IrF6(ads) → IrF5(ads) + F(ads) on Ir(211) at a NH precoverage of 7.3 nm⁻², 1.09 nm² cell by r2SCAN+rVV10//rev-vdW-DF2 (remark: the same calculation in rev-vdW-DF2 missed its lab check on clean surfaces' barriers; the layer rearranges into a higher form than its reference, and a lower one may exist; the clean surface's value is doubtful) -> change in apparent activation energy relative to the clean surface, both measured from the gas phase 0.47 eV